In$_{2}$ZnCd$_{3}$ in P4/mmm was studied in DFT (PBEsol), where its cell volume per atom equals 21.3 Å³/atom.